Computed values

At the RPBE level, C at the Σ19 (116)[1-10] symmetric tilt grain boundary in bcc Mo (one impurity atom per 0.61 nm²) (remark: the same calculation in r2SCAN missed its lab check) shows a segregation energy from an interstitial site in bulk Mo (negative if bound) (most stable site) of -2.24 eV.